According to r²SCAN, Sn$_7$Pd$_2$Ba$_3$ [Cmmm] has a unscreened plasma energy of free electrons of 4.01 eV, a least unscreened plasma energy over polarisations of 2.53 eV, a lowest plasmon of 11.53 eV, a plasmonic quality −ε1/ε2 at 633 nm of 0.30, a sunlight absorbed by an opaque piece of 39 % and a daylight through a 10 nm film of 32 %.

At the r²SCAN level, Mg5PtAg4 [P4/mmm] shows an interband ε2 (0.5 eV) of 64, an interband ε2 (0.75 eV) of 28, an interband ε2 (1 eV) of 22, an interband ε2 (1.25 eV) of 13, an interband ε2 (1.5 eV) of 9.7 and an interband ε2 (2 eV) of 11.